Simulation summary

1. orthorhombic Hf2Ti4SiGeO16 in I222, No. 23: PBEsol ΔH_mix relative to HfTi2GeO8 (C222) and HfTi2SiO8 (C222) -0.290 meV/atom